DFT results

Q: What does PBE give for the point defect $\mathrm{Al_{Ge}}$ in WMoGeSi$_{3}$ (Amm2) (1 out of 6)?
A: The density of states N(E) averaged over approximately E$_{F}$ ± 0.4 eV is 0.180 states/eV per atom.

Q: What does SevenNet-l3i5 (machine-learned potential) give for InGaAl₂O₆ (Cm, no. 8)?
A: The E$_{form}$ is -2.3 eV atom⁻¹.

Q: What does PBEsol+D3(BJ) give for Be4Se3S (P-43m)?
A: The calculated widest band gap in the vicinity of the Fermi level is 3.578 eV and the calculated HOMO-LUMO gap is 3.578 eV.

Q: What does PBE give for the (001) NbW$_{2}$ surface (I4/mmm) (19.4 Å thick film)?
A: The surface energy per unit area is 4.3 J/m^2.

Q: What does WC give for PtAgIrAu$_{3}$ (P4mm) (remark: doubtful: it includes the strain energy of another functional's geometry)?
A: The E$_{form}$ is 0.1 eV atom⁻¹.

Q: What does PBEsol give for the (110) TiRhCoAl surface (P4mm) (6.4 Å thick film)?
A: The vacuum work function is 4.7 eV.

Task: estimate the LDA result for the (11$\bar{2}$0) InGaPAs surface (R3m) (8.1 Å thick film).
Answer: surface energy per unit area 0.6 J/m^2

Task: estimate the HSE06 result for the (110) c-boron phosphide surface (9.6 Å thick film).
Answer: electron affinity 4.8 eV

Task: estimate the HSE06@PBE result for a (110)-oriented film of lithium tetrafluoroaluminate (t ≈ 9 Å, outermost F atoms replaced with H).
Answer: electron affinity 1.5 eV

Q: What does revTPSS give for the neutral point defect $\mathrm{As_{In}}$ (site 2 of 3) in In$_{3}$Al$_{3}$PAs$_{5}$ (Pmm2) (24-site supercell, all Δμ = 0 relative to the elemental phases) (remark: doubtful: it includes the strain energy of another functional's geometry)?
A: The ΔE$_{f}$ is 1.7 eV.

Q: What does SevenNet-l3i5+D3(BJ) (machine-learned potential) give for a neutral K vacancy in KInS2 (R-3m) (28-atom cell, from the pure elements)?
A: The ΔE$_{f}$ is 2.4 eV.

Q: What does PBE+D3(BJ) give for the (001) cubic sodium thiophosphate surface (10.4 Å thick film)?
A: The ionization potential (IP) is 5.8 eV.